{"compound": "bare (100)-oriented copper surface", "system": "ordered monolayer of the carboxylic acid C3H6O2 (R-COOH → RCOO* + ½ H2, R = ethyl), 3.94 molecules/nm², 1 per cell", "method": "optB88-vdW on rev-vdW-DF2 geometries", "remark": "not checked against measurements", "ΔE_rxn per molecule (vs uncoated surface + gas, negative if favourable) [eV]": -1.21}
{"compound": "bare (110)-oriented molybdenum surface", "system": "ordered monolayer of the phosphonic acid C12H24F3O3P (R-PO(OH)2 → RPO3H* + ½ H2, R = 12,12,12-trifluorododecyl), 4.09 molecules/nm², 2 per cell", "method": "r2SCAN+rVV10 on rev-vdW-DF2 geometries", "remark": "not checked against measurements", "ΔE_rxn per molecule (vs uncoated surface + gas, negative if favourable) [eV]": -3.96, "work function of the bare surface [eV]": 4.77}
{"compound": "bare (0001)-oriented α-Al2O3 substrate", "system": "ordered monolayer of the carboxylic acid C12H24O3 (R-COOH → RCOO* + H*, R = 11-hydroxyundecyl, H* on a surface anion), 3.41 molecules/nm², 2 per cell", "method": "r2SCAN+rVV10 on rev-vdW-DF2 geometries", "remark": "not checked against measurements", "ΔE_rxn per molecule (vs uncoated surface + gas, negative if favourable) [eV]": -3.33}
{"compound": "clean (-111) surface of monoclinic HfO2", "system": "ordered monolayer of the sulfonic acid C10H5F17O3S (R-SO3H → RSO3* + H*, R = 1H,1H,2H,2H-perfluorodecyl, H* on a surface anion), 2.29 molecules/nm², 1 per cell", "method": "BEEF-vdW on rev-vdW-DF2 geometries", "remark": "not checked against measurements", "ΔE_rxn per molecule (vs uncoated surface + gas, negative if favourable) [eV]": -3.43}